Simulation summary

| Compound | Symmetry | Theory | Remark | Formation energy [eV/atom] |
|---|---|---|---|---|
| ZnCu2Br2I2 | P1, #1 | PET-MAD-S 1.6 (machine-learned potential) | - | -0.6 |
| FeAsP | P2/m | WC | doubtful: it includes the strain energy of another functional's geometry | -0.4 |